a-Al2O3 (7.2 OH/nm²), surface Al atom (bonded to 4 O, and to O of the adsorbate; 1.1 Å below the adsorbate-free surface's top heavy atom) beside intact adsorbed Hf(MeCp)2Me(OMe), coverage 0.45 per nm² by r2SCAN+rVV10 (remark: one small patch, and a learned potential made the glass; the surface is metastable, as it has a lower form; a bond of the surface opens) => minimum bond distance r_min(Al–O) 1.78 Å, longest Al–O bond length 1.96 Å, Al–O(ads) bond length 1.87 Å